formula & symmetry & method & net magnetic moment μ [μ_B/atom] \\
\hline
MoTi & Pm-3m & r²SCAN & 0.00 \\